First-principles data

Crystal & Space group & Case & Method & Remark & me* [m_e] \\
\hline
Mo3S2Se3Te & Cm & - & rVV10 & doubtful & 0.66 \\
monoclinic ZnCdSn2S2Cl4 & C2/m, #12 & - & r²SCAN+rVV10 & - & 0.70 \\
rhombohedral LiLa2TaO6 & R-3, #148 & - & BLYP & doubtful & 2.29 \\
hexagonal CsY2TlSe4 & P-6m2, #187 & - & DFT-PBEsol & - & 0.63 \\
monoclinic Si3CO8 & C2, #5 & - & mBJ & - & 0.79 \\
tetragonal CsKMnCl4Br2 & I-4m2, #119 & - & DFT-r2SCAN & - & 0.69 \\
cubic CsLiSeO4 & F-43m, #216 & - & DFT-PBEsol & - & 0.68 \\
orthorhombic Cd3Zn2Se2Te3 & Imm2, #44 & - & HSE12s & - & 0.11 \\
rhombohedral RbK2TiCl6 & R-3, #148 & - & DFT-r2SCAN & doubtful & 6.12 \\
monoclinic In6Al3GaP2As8 & C2, #5 & - & DFT-PBEsol & - & 0.04 \\
MgBe7C4 & P-43m & - & SG4 & - & 0.29 \\
Bi2SSe2 & R3m & sheet, 2 layers & rVV10 & - & 0.12 \\
MnSO4 & Cmcm & - & DFT-r2SCAN & - & 1.65 \\
trigonal Ca4Pb6As6O24BrCl & P-3, #147 & - & DFT (LDA) & - & 1.01 \\
tetragonal Cd2PbGeP4 & I-4, #82 & - & MS-PBEl & - & 0.04 \\
orthorhombic Cs2CuAs & Cmcm, #63 & - & SCAN & - & 0.44 \\
triclinic Hg2ZnCd3S2Se4 & P1, #1 & - & SG4 & doubtful: the gap is so narrow that the bands may be inverted & 0.03 \\
orthorhombic HfGeSi2O8 & Cmm2, #35 & - & TM & - & 0.48 \\
triclinic Ba2PN3 & P-1, #2 & - & DFT-PBEsol & - & 0.65 \\
trigonal SnPt2Se6 & P-31m, #162 & two-dimensional (2D) nanosheet, 2-layer & optB88-vdW & - & 1.21 \\
cubic ZrMnIrGe & F-43m, #216 & - & DFT-PBEsol & doubtful & 1.48 \\
W2Se3Te & P2/m & - & DFT (LDA) & - & 0.49 \\
monoclinic SrMg5Se6 & C2/m, #12 & - & DFT-r2SCAN & - & 0.39 \\
orthorhombic Bi2Te3 & Pnma, #62 & two-dimensional (2D) nanosheet, 2-layer & r²SCAN+D3(BJ) & doubtful & 0.14 \\